Computed values

PBEsol+SOC predicts that trigonal lutetium scandium indium nitride (LuSc3In2N6) (space group P3m1) has a calculated smallest direct gap of 0.881 eV.
HSE06 predicts that orthorhombic ordered Mg0.75Zn0.25O (space group Imm2) has a calculated smallest direct gap of 4.581 eV.
MS0 gives tetragonal HfTiN2S (space group I4mm) (-0.5% (001) biaxial strain) a calculated smallest direct gap of 1.181 eV.
PBEsol gives monoclinic Mg3Zn3S2Se4 (space group Cm) (same cell size and shape as Cd3Zn3S2Se4) a calculated smallest direct gap of 1.722 eV.
HSE06 gives triclinic BeAl2Te3Se (space group P1) (+3% [100] uniaxial strain) a calculated smallest direct gap of 2.451 eV.
HSE06 predicts that beta-TeO3 (-2% (0001) biaxial strain) has a calculated smallest direct gap of 3.117 eV, an energy relative to the unstrained cell of 5.204 meV/atom and a mean in-plane stress, positive in tension of -3.264 GPa.
r2SCAN gives monoclinic cesium rubidium aluminum sulfide (CsRbAl2S4) (space group C2) a calculated smallest direct gap of 3.961 eV.
HISS+SOC gives orthorhombic francium potassium bromide (FrK3Br4) (space group Cmmm) a calculated smallest direct gap of 5.522 eV, a shear modulus (Hill average) of 7.05 GPa, a Young's modulus (Hill average) of 18.04 GPa, a Poisson's ratio (Hill average) of 0.279, a longitudinal speed of sound in a polycrystal of 2.603 km/s and a transverse speed of sound in a polycrystal of 1.441 km/s.